Calculated properties

PBEsol predicts that the neutral point defect V_Cs in CsSeO4 [I4_1/amd] (calculated in a cell of 24 atoms) has an average displacement of first-nearest-neighbor atoms away from the defect site of 0.091 Å and a maximum host-atom displacement of 0.411 Å.